Al(CH3)2 on Mo(110) by r²SCAN+rVV10//rev-vdW-DF2 (remark: the same calculation in rev-vdW-DF2 missed its lab check; some starts fell apart, so it may be short-lived) -> formation energy relative to Al(s), CH4(g) and H2(g) -0.20 eV
Cl interstitial defect in amorphous InGaZnO4, at a site where it rests at charge -1 as a chloride ion, with Cl bonded to Zn at 2.35 Å, Ga at 2.58 Å, In at 2.93 Å, In at 2.98 Å, Fermi level at the conduction band minimum, against ½Cl2 by HSE06 (relaxed in HSE06) (remark: a learned potential made the glass; not checked against measurements; one site in one model) -> E^f (q = -1) -0.32 eV
SiH3 adsorbed on O-precovered Ru(0001) with 5.9 O atoms per nm², periodic surface cell of 1.02 square nanometres by RPBE//rev-vdW-DF2 (remark: the same calculation in rev-vdW-DF2 missed its lab check on clean surfaces) -> formation energy with SiH4(g) and H2(g) as reference states -1.28 eV, weakening of adsorption relative to the clean surface (positive if weaker) 0.68 eV